r²SCAN predicts that a (11-20)-oriented surface of trigonal ordered Mg0.25Cd0.75Se0.75Te0.25 (P3m1) (4.4 Å thick film) has an ionization energy of 6.14 eV.